When Hf2 Nb2 O13 Sn4 (P21) is calculated with r2SCAN meta-GGA, the ρ is 6.47 g/cm^3, the energy relative to the most stable decomposition products is 51 meV atom⁻¹ and the E_coh per atom is 6.14 eV/atom.

When Sb2 Sr2 Te3 (R-3m) is calculated with rev-vdW-DF2, the ΔE_f is -0.90 eV/atom.

When GeRu2O5 (P63/mmc) is calculated with r2SCAN meta-GGA, the ΔE_f is -1.04 eV/atom.

When Be2 Co1 Li1 Pd2 (P4/mmm) is calculated with r2SCAN meta-GGA, the highest magnetic moment on any atom is 0.86 Bohr magnetons, the μ_0M is 0.00 T, the modulus of the electron spin polarization P(E_F) is 0.00 % and the FM stabilisation energy against the most favourable competing order is -20.2 meV per magnetic atom.

When Li1 Te2 V1(101) surface (C2/m) is calculated with r2SCAN meta-GGA, the WF is 4.50 eV.

When Ni2 Si2 Y1 Zr1 (P21/m) is calculated with r2SCAN meta-GGA, the ΔE_f is -0.86 eV/atom.

We ran HSE06+D3 on PtTiF7 (C2/c) and found that its atomic volume is 13.5 Å³/atom.

When La4Ni3O8 (I4/mmm) is calculated with r²SCAN+U, the modulus of rigidity (G) is 60 GPa and the elastic modulus (E) is 159 GPa.

When Ga2 N1 (I-42d) is calculated with r2SCAN meta-GGA, the ρ is 6.20 g/cm^3, the energy relative to the most stable decomposition products is 440 meV atom⁻¹, the E_coh per atom is 3.48 eV/atom and the Fermi-level density of states is 0.13 per eV per atom.

We ran r²SCAN+U on La2 O6 Tb1 Ti1 (Pmc21) (remark: 4f moments left out) and found that its highest magnetic moment on any atom is 0.65 Bohr magnetons, its μ_0M is 0.00 T and its FM stabilisation energy against the most favourable competing order is -4 meV per magnetic atom.

We ran r²SCAN+rVV10 on Al2 Bi1 Rh2 (P3m1) and found that its ρ is 8.90 g/cm^3, its energy relative to the most stable decomposition products is 39 meV atom⁻¹, its E_coh per atom is 5.22 eV/atom and its Fermi-level density of states is 0.26 per eV per atom.

We ran r2SCAN meta-GGA on NiNb2N4 (C2/m) and found that its atomic volume is 13.1 Å³/atom.

We ran r²SCAN+U on RbCuCoO2 (P21) and found that its total magnetic moment per atom is 0.00 μB per atom.

We ran r2SCAN meta-GGA on ZnMnSe2 (I-42d) and found that its ρ is 4.85 g/cm^3, its energy relative to the most stable decomposition products is 8 meV atom⁻¹ and its E_coh per atom is 3.33 eV/atom. In the lab, Zn0.5Mn0.5Se (alloy, wurtzite, P63mc) shows a density of 4.7869 g/cm³ (X-ray density, X-ray diffraction).

When Co4 Cu3 O7 (P3m1) is calculated with r²SCAN+U, the calculated smallest valence-to-conduction band separation at the same k-point is 1.55 eV.

When Ga2 S6 V3 (P-3) (NSP calculation) is calculated with r²SCAN+rVV10, the ΔE_f is -0.72 eV/atom.